Simulation summary

1. an α-In2Se3-type monolayer of Al2Se3, uniform polarization reversal at fixed lattice: r2SCAN+rVV10 (remark: not checked against measurements) ferroelectric switching barrier 144.93 meV per 5-atom cell